Simulation summary

scalar-relativistic r2SCAN gives the tin–xenon neutral-atom pair in isolation (for the lowest-energy unrestricted determinant found) a twice the total spin projection (2S_z) at 2.8 Å of 2, a twice the total spin projection (2S_z) at 3 Å of 2 and a twice the total spin projection (2S_z) at 3.25 Å of 2.
scalar-relativistic Hartree-Fock gives the argon–zinc neutral-atom pair in isolation (for the lowest-energy unrestricted determinant found) (remark: unlike r2SCAN's) a twice the total spin projection (2S_z) at 0.35 Å of 2.
scalar-relativistic MP2 gives the magnesium–osmium neutral-atom pair in isolation (for the lowest-energy unrestricted determinant found) (remark: unlike r2SCAN's) a twice the total spin projection (2S_z) at 1.4 Å of 0.00.
scalar-relativistic CCSD(T) predicts that an isolated pair of neutral Kr and W atoms (lowest electronic state found, spin-unrestricted) (remark: unlike r2SCAN's) has a twice the total spin projection (2S_z) at 2.2 Å of 4 and a twice the total spin projection (2S_z) at 2.4 Å of 4.